Simulation summary

[PBEsol] W3Os2SiC (space group Fd-3m): shear modulus = 141 GPa, Young's modulus = 374 GPa
[r2SCAN] PrRhGe₂ (space group Cmcm): shear modulus = 42 GPa, Young's modulus = 111 GPa
[r2SCAN+rVV10] LiCuNi₂V₂O₈ (space group C2/m): shear modulus = 59 GPa, Young's modulus = 154 GPa
[r2SCAN] InV₂O₅ (space group Cmcm): shear modulus = 65 GPa, Young's modulus = 173 GPa